Simulation summary

Formula; Space group; System; Theory; Remark; Result
Co4Fe3Pt; I4/mmm; neutral Fe-on-Co antisite defect, supercell size: 32 atoms, reference: pure elements; DFT-PBEsol; -; energy of formation 0.07 eV
beta-CCuNS; P63mc; Ni replacing Cu, 1/8 substitution; DFT-PBEsol; -; substitutional energy 0.43 eV
PdAuIn2; Fm-3m; (110) surface, 11.7 Å film; rev-vdW-DF2; doubtful: it includes the strain energy of another functional's geometry; surface energy σ 0.64 J/m2
MoS3Se5W2Zr; Pm; -; HSE06+D3(BJ); -; calculated E_gap 0.00 eV
thortveitite (O7Sc2Si2); C2/m; Se replacing Sc, 1/8 substitution; HLE17; -; "total spin magnetic moment of the cell 1.007 μB; maximum site-projected spin moment 0.568 μB"
MoRh2Ti3(110) slab; P4/mmm; 4.4 Å thick film; DFT (LDA); -; workfunction 4.18 eV
Al7P2As3Sb2; R3m; neutral Al vacancy (site 4 of 7), 56-atom cell, from the pure elements; SevenNet-0 (machine-learned potential); -; energy of formation 2.57 eV
Cu2GeS3; Imm2; Pb replacing Ge, 1/5 substitution; HSEsol; -; DOS within ~0.4 eV of EF 0.143 states/eV per atom
CoFeHfSi2; I-4m2; -; rVV10; -; DOS within ~0.4 eV of EF 0.543 states/eV per atom
Sb2Zn; P43212; -; DFT (LDA); -; "calculated maximum gap around the Fermi energy 0.640 eV; calculated highest occupied to lowest unoccupied eigenvalue gap 0.640 eV"
Al2AsB2N3(010) slab; Cm; 5.3 Å thick film; HSE12s+SOC; doubtful: this k-mesh is coarse for a metal; ionization potential 5.71 eV
CrCu8; I4/mmm; -; DFT-r2SCAN; -; magnetic moment per atom 0.48 μB/atom
YAl4Sn; F-43m; neutral Y-on-Sn antisite, 48-atom cell; DFT (LDA); -; DOS within ~0.4 eV of EF 0.577 states/eV per atom
Al8CuIr2Pt; P422; neutral vacancy on the Ir sublattice (next to 8 Al and 2 Cu), 24-atom host supercell; DFT-r2SCAN; -; "average displacement of first-nearest-neighbor atoms away from the defect site -0.036 Å; maximum displacement of a host atom from its unrelaxed position 0.072 Å"
C5OZr6(010) slab; C2/m; 14.8 Å thick film; DFT-HSE06; -; calculated E_gap 0.00 eV
AgNi2Si(110) slab; P4/mmm; 3.9 Å thick film; DFT (LDA); doubtful: it includes the strain energy of another functional's geometry; surface energy σ 1.84 J/m2